With HSE06 hybrid DFT, we obtain for scandium at the molybdenum position (Sc_Mo) in 2H-MoS2 (space group P6_3/mmc, No. 194) (remark: less sure for a partly filled d or f shell; not checked against measurements) a (-/2-) double acceptor level below the conduction band of 0.47 eV.

Calculations on an intact O2 molecule in the interstitial space of amorphous In–Ga–Zn oxide (In/Ga/Zn = 1/4/1) (at a site beside a void where it rests at charge 0 as a triplet O2 molecule, with O bonded to no metal, and O bonded to In at 2.50 Å) with r2SCAN meta-GGA (remark: a learned potential made the glass; not checked against measurements, and a related check on crystals missed; one site in one model) yield a (0/2-) transition level below the conduction band of 0.63 eV, a (0/-) acceptor level below the conduction band of 0.73 eV and a (-/2-) double acceptor level below the conduction band of 0.54 eV.

Calculations on H_i defect in amorphous In-Sn oxide, cation ratio In:Sn = 5:1 (155-atom sample no. 1) with r2SCAN meta-GGA (remark: a learned potential made the glass; not checked against measurements; the RPA puts such levels lower in energy; the trap may ionise in a larger cell) yield an energy of the conduction band minimum relative to the (+1/-1) transition level, between each charge state's most favourable site of -1.40 eV.

Calculations on one F atom replacing one O atom in amorphous In-Zn oxide (In:Zn atomic ratio 1:3) (at an O site originally bonded to Zn at 1.95 Å, Zn at 2.00 Å, Zn at 2.03 Å, In at 2.05 Å) with HISS (remark: a learned potential made the glass; not checked against measurements; one site in one model; one of its charges may have a lower form; includes a lasting rearrangement of the glass) yield a (+/-) transition level below the conduction band of -1.30 eV.